[HSE06+D3(BJ)] C8H8BrNO2 [P21, #4], +6.75% shear deformation between [100] and [010]: calculated minimum vertical band gap = 3.580 eV
[DSH+SOC] RbKNaSb [P-6m2, #187]: calculated minimum vertical band gap = 1.119 eV
[SCAN] Pb4S2SeTe [I-42m, #121]: calculated minimum vertical band gap = 0.703 eV
[rVV10] OsN3O3Br [P63mc, #186]: calculated minimum vertical band gap = 1.061 eV